Crystal  Space group  System  Method  Result
ZrSc3N4  Pm-3m  P substituting for N (next to 6 Sc), 1 in 16  rVV10  electronic density of states near the Fermi level (within about 0.4 eV) 0.163 states/eV per atom
D019 WIr3  P63/mmc  Pb substituting for W, 1 in 6  TASK  electronic density of states near the Fermi level (within about 0.4 eV) 0.457 states/eV per atom
Mo2ReS8Sn  Imm2, No. 44  -  r2SCAN+rVV10  electronic density of states near the Fermi level (within about 0.4 eV) 0.095 states/eV per atom
CaCu2O3  Pmmn, No. 59  -  LDA+U  electronic density of states near the Fermi level (within about 0.4 eV) 0.280 states/eV per atom
GePd2Sc2  C2/c, No. 15  copper incorporated on the palladium sublattice (Cu_{Pd}), substituted fraction x = 1/12  r2SCAN  electronic density of states near the Fermi level (within about 0.4 eV) 0.497 states/eV per atom
Al2CuIrRu2  P4/mmm, No. 123  -  PBEsol  electronic density of states near the Fermi level (within about 0.4 eV) 0.900 states/eV per atom
MnCuZn6  P4/mmm  neutral Cu vacancy, 32-atom cell  r2SCAN  electronic density of states near the Fermi level (within about 0.4 eV) 0.300 states/eV per atom; spin polarization near the Fermi level -27.44 %; net spin magnetisation per cell 14.4 Bohr magnetons; largest on-site spin moment 3.777 Bohr magnetons
RuTa6V  I4/mmm, No. 139  silver incorporated on the ruthenium sublattice (Ag_{Ru}), substituted fraction x = 1/4  optB88-vdW  electronic density of states near the Fermi level (within about 0.4 eV) 0.972 states/eV per atom
Cu3Sn  P63/mmc, No. 194  germanium incorporated on the copper sublattice (Ge_{Cu}), substituted fraction x = 1/18  r2SCAN+SOC  electronic density of states near the Fermi level (within about 0.4 eV) 0.250 states/eV per atom
Cl4FK2V  P4/mmm, No. 123  -  r2SCAN+rVV10  electronic density of states near the Fermi level (within about 0.4 eV) 0.327 states/eV per atom; spin polarization near the Fermi level 100 %; largest on-site spin moment 1.625 Bohr magnetons
Th3P4-type La3Te4  -  chlorine incorporated on the tellurium sublattice (Cl_{Te}), substituted fraction x = 1/16  r2SCAN  electronic density of states near the Fermi level (within about 0.4 eV) 0.731 states/eV per atom
Au2Zn2In  P4/mbm  neutral In vacancy, 30-atom cell  LDA  electronic density of states near the Fermi level (within about 0.4 eV) 0.290 states/eV per atom